Calculated properties

SiOCH model surface of methylated a-SiO2 (2.8 Si-CH3/nm², 1.4 OH/nm²), reaction O-H* + SiH3(NSi2H6) → O-SiH2(NSi2H6)* + H2, 1.45 nm² cell, gas at 10 Pa by transition-state theory on ωB97M-V//r2SCAN+rVV10 (remark: r2SCAN+rVV10 missed its lab check on sticking probabilities; one patch of a glass that a learned potential made; the slab may have a lower form; with estimated vibrations) -> log10 of the rate constant from the adsorbed state in s⁻¹ at 250 °C -2.2